Q: What does r2SCAN meta-GGA give for Na2CO3 in C2/m (remark: doubtful)?
A: The orientationally averaged effective hole mass (harmonic average) is 2.997 m0.

Q: What does DFT (PBEsol) give for Ni$_2$FeMo in Pmmm (+1% (001) biaxial strain)?
A: The maximum first-shell bond length around iron is 2.568 Å and the relative change in the (001) interplanar spacing is -0.643 %.